Simulation summary

Compound	Symmetry	Case	Theory	Root-mean-square displacement of O along one axis at 298 K by r2SCAN [Å]
hafnium zirconium oxide (HfZr<sub>4</sub>O)	C2/c	element: O	r²SCAN, harmonic	0.073